Calculations on the etch step (*O)3SiCl + Cl2(g) → (*O)2SiCl2 + *OCl (Cl2 breaking the Si-O back bond) on OH-functionalized amorphous SiO2 at 4.1 OH/nm² (Si site with initial Si-O bond lengths of 1.61, 1.63 and 1.64 Å and Si-Cl of 2.01 Å, cleavage of the 1.64 Å bond, 1.45 nm² surface cell) with r2SCAN+rVV10 (remark: one patch of a glass that a learned potential made; one site of one small amorphous model; the surface is metastable, as it has a lower form) yield a ΔZPE‡ (relative to the adsorbed state) of -0.02 eV, a zero-point energy correction to the TS energy with respect to the isolated reactants of -0.01 eV, a vibrational zero-point correction to ΔE_ads of the unreacted molecule of 0.01 eV and a zero-point energy difference, product minus isolated reactants of 0.00 eV.